Computed values

r2SCAN on HSE06 geometries predicts that Sn on Zn's site in wurtzite ZnO in P63mc (charge +1, spin 1/2, about C3v symmetry, nucleus: Zn with 4 O at 1.94 to 2.04 Å, 3.32 Å from the atom with the most spin, mean of 6 alike) (remark: probably depends on the cell's size) has a ⁶⁷Zn quadrupolar coupling constant C$_{Q}$ of 14.6 MHz and a local spin population from Voronoi analysis of 0.010 electrons.
DD-PBE0 on HSE06 geometries gives the $\mathrm{V_{O}}$-$\mathrm{V_{Zn}}$ complex in InGaZnO$_{4}$ (indium gallium zinc oxide) in P2/m (Ga and Zn ordered in rows, charge +1, spin 1/2, on the O site with 2 Ga and 2 Zn at a mean 1.99 Å, about C1 symmetry, nucleus: Zn with 4 O at 1.96 to 2.03 Å, 4.41 Å from the atom with the most spin) a ⁶⁷Zn quadrupolar coupling constant C$_{Q}$ of 8.40 MHz and a local spin population from Voronoi analysis of 0.002 electrons.